Co substituting for Si at the (101) twin boundary in C54 TiSi2, 1.24 solute atoms per nm², with a the shortest axis and c the longest by DFT (r2SCAN) => minimum Co-Si distance 2.35 Å, minimum Co-Ti distance 2.57 Å, Bader charge on the cobalt solute -0.39 e, normal expansion relative to the clean grain boundary -0.01 Å
(Zn + Ta)-doped rutile TiO2 (12-f.u. cell, Ti sites substituted with 2 Zn and 4 Ta), lowest arrangement found, stress-free, space group Cmmm, the ideal rutile cell's axes a ≤ b, single domain at 0 K and fixed strain by r2SCAN+rVV10 with PBEsol's Born charges and ε∞ (remark: this method missed its lab check; undoped rutile TiO2 comes out much too soft) => ⟨εs⟩ 117, εa(0) 133, static εr along b 133, zero-frequency relative permittivity for E ∥ c 85.7
HfO2 (Pbcn, SG 60) with lanthanum at 6.25% of cation sites, charge neutrality being kept by oxygen vacancies at 1.56% of oxygen sites, epitaxially strained to the (001) plane of the polar phase at -3% biaxial strain, in its own lowest-energy orientation, single Hf30La2O63 SQS by r2SCAN+rVV10 (remark: not checked against measurements) => shortest pseudocubic lattice parameter 4.892 Å, intermediate-length cell edge in the pseudocubic setting 5.106 Å, long-axis lattice parameter of the pseudocubic cell 5.766 Å
HfZrO4 (space group Pc), C on O's site next to Ti on Hf's site, polar orthorhombic phase, Hf and Zr in alternate (001) planes, charge -1, spin 1/2, on the O site with 2 Hf and 1 Zr at a mean 2.11 Å, about C1 symmetry, nucleus: Hf with 6 O at 2.04 to 2.27 Å and 1 C at 2.25 Å, 2.25 Å from the atom with the most spin by PBEsol on HSE06 geometries (remark: this charge is never the stable one) => atomic spin population (Voronoi partitioning) 0.007 electrons
initially bare β-Si3N4(10-10), after replacing 3.0 N per nm² by 3 Br each, reaction N(surface) + 3/2 Br2(g) → 3 Br(surface) + 1/2 N2(g), 1.32 nm² cell by r2SCAN+rVV10 (remark: not checked against measurements; a rebuilt layer, which a real surface needn't reach; this coverage is unstable against its neighbours, or a lower structure was missed) => avg. reaction energy, zero to current coverage -4.35 eV
(110) surface of aluminum, initially bare, with 4.4 fluorine atoms added per square nanometer, recoil ejection of F from the surface, momentum imparted along the outward normal to the topmost atom, F, held to the surface by 1 F-Al bond, 0.90 nm² surface cell at 0 K by DFT (r2SCAN) => fluorine–aluminum bond length to the surface before the kick 1.64 Å, q(F) of the kicked atom (Bader partitioning, before recoil) -0.84 e, mean Bader charge on the bonded Al neighbors before the kick 2.51 e
gas-phase ion-pair formation e⁻ + AlMe2(Me-amd) → AlMe2⁺ + Me-amd⁻ + e⁻, Me-amd: N,N'-dimethylacetamidinato by CCSD(T)//ωB97X-D3(BJ) (remark: not checked against measurements) => 0 K thermochemical threshold energy 9.62 eV
SiH3(NMe2) adsorbed on fluorinated monoclinic ZrO2(001), with 7.5 bridging F per nm², associative (non-dissociative) adsorption at 0.93 nm⁻² by ωB97M-V//r2SCAN+rVV10 (remark: not checked against measurements) => ΔE_ads (negative means binding) -1.34 eV
a-SiO2 capped with 2.1 trimethylsiloxy and 2.1 OH groups per nm², Hf atom (in C4H13HfO4; bonded to 4 O, and to 2 O of the surface) of reacted Hf(OMe)4 (turned into C4H13HfO4 (with H from the slab, on O)), areal coverage of 0.69 per square nanometer by PBEsol ΔSCF on r2SCAN+rVV10 geometries (remark: not checked against measurements; one small patch, and a learned potential made the glass; the surface is metastable, as it has a lower form; other products may be lower; less sure for a transition metal in a compound) => Hf 4f7/2 XPS binding-energy shift relative to the Hf with 4 O neighbours in gas-phase Hf(OMe)4 -0.78 eV
corundum (aluminium oxide), complex of an Y atom occupying an Al lattice site and a Ge atom occupying an Al lattice site (Y(Al)–Ge(Al)), charge 0, spin 1/2, about C3 symmetry, nucleus: O with 2 Al at 1.83 to 1.85 Å, 1 Ge at 2.12 Å and 1 Y at 2.27 Å, 2.12 Å from the atom with the most spin, mean of 3 alike by r2SCAN on HSE06 geometries (remark: this charge is never the stable one; in a test radical the isotropic part was over 25% off the all-electron value) => isotropic hyperfine parameter a for ¹⁷O -71.7 MHz, anisotropic ¹⁷O hyperfine coupling constant b (A∥ = a + 2b) -11.2 MHz
amorphous mixed oxide of indium, gallium and zinc in the atomic proportions 5:1:3, O atom (bonded to 3 In and 1 Ga; 3.00 Å from the defect) at an O vacancy holding two H (charge 0; as two H on metals; the missing O was bonded to 2 In and 2 Zn; nearest metals In at 2.1 Å, Zn at 2.3 Å, In at 2.4 Å, Zn at 2.6 Å and Zn at 3.7 Å) by HSE06 on r2SCAN geometries (remark: such values missed their lab check; a learned potential made the glass; the sign means little, as η is near 1) => nuclear quadrupole coupling constant C_Q of ¹⁷O -2.21 MHz
SiO2 on Si0.75Ge0.25(110) strained to Si, Si dangling bond (backed by three Si, a centre of the Pb family) near the interface, 0.9 Å into the Si0.75Ge0.25 from interface 1, total charge 0, reaction: Si-H → bare Si + H on a nearby anion by DFT (r2SCAN) (remark: one path at one site in one model; the end is hardly a minimum; only H's modes are counted, with one too many at the saddle; the same calculation in HSE06 missed its lab check) => zero-point energy correction to the forward activation energy, with hydrogen -0.012 eV, ZPE correction to the forward barrier (D) -0.008 eV, zero-point contribution to the barrier of the back reaction with hydrogen -0.041 eV, ZPE correction to the reverse activation energy (D) -0.029 eV, ZPE correction to the reaction energy (H) 0.029 eV, ZPE(final state) − ZPE(initial state), D isotope 0.021 eV
Be on Ru's site in amorphous Ru50Zr50, mean over sites by PBEsol on r2SCAN geometries (remark: the same calculation in r2SCAN missed its lab check; a learned potential made the glass; sites were chosen for an easy hop of the host's atom) => Q − Q_self for the vacancy hop, with Ru as the self-diffusing atom (barrier difference less binding) 0.48 eV
a-In-Zn-O (cation ratio In:Zn = 5:1), H on metal at an O vacancy holding two H (charge +2) by HSE06 on r2SCAN geometries (remark: such values missed their lab check, which had only other elements; a learned potential made the glass; some sites include a lasting rearrangement of the glass) => mean abs(C_Q) for ²H over 7 sites 0.054 MHz, lower end of the range of ²H C_Q magnitudes at 7 sites 0.042 MHz, max abs(C_Q) for ²H over 7 sites 0.069 MHz, 1σ width of the distribution of ²H quadrupolar coupling (C_Q) magnitudes over 7 sites 0.009 MHz, site-averaged ²H quadrupolar coupling magnitude abs(C_Q) over 3 sites bonded to 2 In 0.056 MHz, mean abs(C_Q) of ²H over 3 sites coordinated by 1 In and 1 Zn 0.052 MHz
amorphous-phase CaMgSi2O6, reaction Si-O + NH3 → Si-NH2 + H-O of one molecule with one Si-O bond, at one 1.6 Å bond picked as typical, with the attacked Si bonded to 4 O, and the leaving O to 1 Si, 1 Mg and 1 Ca at angles of 118° and 144° to the bond by rev-vdW-DF2 on r2SCAN+rVV10 geometries (remark: barely checked against measurements; a learned potential made the glass; other bonds change too; probably about 0.2 eV too low, to judge by coupled cluster on molecules; the search is unsure in glasses with a metal; leaves out any barrier to the bond's final parting) => barrier height ΔE‡ relative to the infinitely separated molecule and glass 2.10 eV
aluminum nitride (AlN), complex of a Ge atom occupying an Al lattice site and a C atom occupying a N lattice site (Ge(Al)–C(N)), charge -2, atom: C with 3 Al at 1.92 to 1.93 Å and 1 Ge at 1.96 Å, part of the defect by DFT (r2SCAN) => net Bader charge on C in the ground state -2.56 e